DFT results

| compound | case | theory | remark | log10 of the net rate per site in s⁻¹ at 150 °C, for this reaction in the absence of competing ones | log10 of the net rate per site in s⁻¹ at 250 °C, for this reaction in the absence of competing ones | log10 of the net rate per site in s⁻¹ at 350 °C, for this reaction in the absence of competing ones | log10 of the net rate per site in s⁻¹ at 450 °C, for this reaction in the absence of competing ones |
|---|---|---|---|---|---|---|---|
| a-SiO2 slab with 4.1 surface OH per nm² | reaction O-H* + SiMe2(tBu)(NMe2) → O-SiMe2(tBu)* + HNMe2 (SiMe2(tBu)(NMe2) = (tert-butyl)(dimethylamino)dimethylsilane), 10 Pa gas pressure, 1.45 nm² cell | transition-state theory on optB88-vdW//r²SCAN+rVV10 | r2SCAN+rVV10 missed its lab check on sticking probabilities; a lower path may exist; one patch of a glass that a learned potential made; the slab has a lower form | 1.7 | 0.8 | 0.1 | -0.4 |